Computed values

B substituting for Si at the coincidence interface of tetragonal WSi2(110) with Si-terminated 3C-SiC(111), one solute atom per 0.71 nm², matched at 4:9 surface cells, rotated by 0.2°, SiC strained by -1.7% and -2.5%
functional: r2SCAN
remark: not checked against measurements; an idealized interface, with no sites tried inside the SiC
fracture-surface segregation energy of a substitutional solute relative to bulk WSi₂, solute on the WSi₂ side (negative if bound): -0.06 eV